Calculated properties

| Crystal | Space group | Case | Theory | Remark | Result |
|---|---|---|---|---|---|
| B2 Co1 Fe1 Ni2 | Fmm2, No. 42 | - | PBEsol | - | first-shell Co bond distance (max.) 2.662 Å |
| Co1 Ni2 Si6 | Immm, No. 71 | +3% uniaxial strain parallel to [100] | PBEsol | - | first-shell Co bond distance (max.) 2.332 Å; average lateral strain -0.757 % |
| Cl4 Co1 Li2 | Cmmm, No. 65 | under biaxial strain of -3% in the (001) plane | PBE | - | first-shell Co bond distance (max.) 2.462 Å; perpendicular strain ε⊥ along the (001) normal 1.435 % |
| Co11 Rh1 | Pmm2, No. 25 | at 10 GPa | PBEsol | - | first-shell Co bond distance (max.) 2.492 Å; dilatation ΔV/V -3.780 % |
| Co2 Cu1 Ni1 | Imm2, No. 44 | - | PBEsol | - | first-shell Co bond distance (max.) 2.509 Å |
| Co1 Ni2 Pt1 Si4 | Pm, No. 6 | under biaxial strain of +2% in the (010) plane | PBE | - | first-shell Co bond distance (max.) 2.844 Å; perpendicular strain ε⊥ along the (010) normal -2.852 % |
| Co1 Mn1 Pt2 | Pmmm, No. 47 | -1.2% uniaxial strain parallel to [100] | PBEsol | - | first-shell Co bond distance (max.) 2.695 Å; average lateral strain 0.300 % |
| Co1 Ge4 Ni2 Ru1 | Pm, No. 6 | -2.4% uniaxial strain parallel to [010] | PBEsol | - | first-shell Co bond distance (max.) 2.578 Å; average lateral strain 0.858 % |
| RuCo3NiSi10 | Imm2 | +1% biaxial strain in the (001) plane | r²SCAN | - | first-shell Co bond distance (max.) 2.328 Å; perpendicular strain ε⊥ along the (001) normal -1.040 % |
| Co5 Ir1 | Cmmm, No. 65 | -2% uniaxial strain parallel to [100] | PBEsol | - | first-shell Co bond distance (max.) 2.549 Å; average lateral strain 0.780 % |
| B1 Co1 | Pnma, No. 62 | at 2.5 GPa | r²SCAN | - | first-shell Co bond distance (max.) 2.122 Å; dilatation ΔV/V -0.746 % |
| FeCoO2 | P2/m | -2.25% biaxial strain in the (100) plane | PBEsol | - | first-shell Co bond distance (max.) 2.099 Å; perpendicular strain ε⊥ along the (100) normal 2.412 % |
| Co3 Ru1 Si8 | C2/m, No. 12 | at 6 GPa | PBEsol | - | first-shell Co bond distance (max.) 2.310 Å; dilatation ΔV/V -2.889 % |
| Co3 Ir2 | Immm, No. 71 | under biaxial strain of -0.75% in the (001) plane | PBE | - | first-shell Co bond distance (max.) 2.774 Å; perpendicular strain ε⊥ along the (001) normal 0.568 % |
| Co3 Ni2 Si10 | Immm, No. 71 | under biaxial strain of +1.5% in the (001) plane | PBEsol | - | first-shell Co bond distance (max.) 2.325 Å; perpendicular strain ε⊥ along the (001) normal -1.176 % |
| CoWP | Pnma | +2.4% biaxial strain in the (001) plane | PBE | - | first-shell Co bond distance (max.) 2.357 Å; perpendicular strain ε⊥ along the (001) normal -1.833 % |
| Co3NiSi8 | Cmmm | +1.5% uniaxial strain along [100] | PBE | - | first-shell Co bond distance (max.) 2.339 Å; average lateral strain -0.440 % |
| Co3 O6 Pd2 Pt1 | C2/m, No. 12 | under biaxial strain of +0.75% in the (010) plane | PBEsol | - | first-shell Co bond distance (max.) 1.904 Å; perpendicular strain ε⊥ along the (010) normal -0.656 % |
| monoclinic CoSb2 | - | +0.5% uniaxial strain parallel to [100] | PBE | - | first-shell Co bond distance (max.) 2.606 Å; average lateral strain -0.130 % |
| Co5 Fe1 Mn1 Pt1 | Pmmm, No. 47 | -1.2% uniaxial strain parallel to [001] | PBEsol | - | first-shell Co bond distance (max.) 2.628 Å; average lateral strain 0.244 % |
| Co2NiPt2CuAl6 | Pmm2 | +2.4% uniaxial strain along [001] | PBEsol | - | first-shell Co bond distance (max.) 2.545 Å; average lateral strain -0.751 % |
| Co2 Fe1 Mn1 Ni4 | Pmm2, No. 25 | -1% uniaxial strain parallel to [100] | PBE | - | first-shell Co bond distance (max.) 2.547 Å; average lateral strain 0.351 % |
| Co3 Si1 Sn3 | Cm, No. 8 | under biaxial strain of +1% in the (001) plane | r²SCAN | - | first-shell Co bond distance (max.) 2.990 Å; perpendicular strain ε⊥ along the (001) normal -1.282 % |
| Co1 Pt2 Si4 Ti1 | Pm, No. 6 | +0.75% uniaxial strain parallel to [010] | PBE | - | first-shell Co bond distance (max.) 2.438 Å; average lateral strain -0.256 % |
| Co1 Ge4 Ni1 Pd2 | Pm, No. 6 | under biaxial strain of +2% in the (001) plane | PBEsol | - | first-shell Co bond distance (max.) 2.981 Å; perpendicular strain ε⊥ along the (001) normal -2.229 % |
| Co12 Nb1 Ti3 | Cmmm, No. 65 | under biaxial strain of -2.25% in the (010) plane | PBEsol | - | first-shell Co bond distance (max.) 2.572 Å; perpendicular strain ε⊥ along the (010) normal 1.599 % |
| Co1 Ge1 Ni1 Si1 | Pmn2_1, No. 31 | under biaxial strain of -3.6% in the (001) plane | PBE | doubtful | first-shell Co bond distance (max.) 2.872 Å |
| HfWCo | Fmmm | +0.75% biaxial strain in the (100) plane | PBEsol | - | first-shell Co bond distance (max.) 2.615 Å; perpendicular strain ε⊥ along the (100) normal -0.651 % |
| Co1 Ir1 Ni2 Si4 | Pm, No. 6 | under biaxial strain of -1.2% in the (001) plane | PBEsol | - | first-shell Co bond distance (max.) 2.794 Å; perpendicular strain ε⊥ along the (001) normal 1.222 % |
| Co1 Ni1 O2 | P2/m, No. 10 | under biaxial strain of +2.4% in the (100) plane | PBE | - | first-shell Co bond distance (max.) 2.178 Å; perpendicular strain ε⊥ along the (100) normal -2.346 % |
| B6 Co1 Fe2 Ni3 | Amm2, No. 38 | under biaxial strain of -1.5% in the (010) plane | PBEsol | - | first-shell Co bond distance (max.) 2.130 Å; perpendicular strain ε⊥ along the (010) normal 1.921 % |
| Co1 Fe4 Ni1 Pt2 | Cm, No. 8 | under biaxial strain of -0.75% in the (001) plane | PBEsol | - | first-shell Co bond distance (max.) 2.601 Å; perpendicular strain ε⊥ along the (001) normal 0.908 % |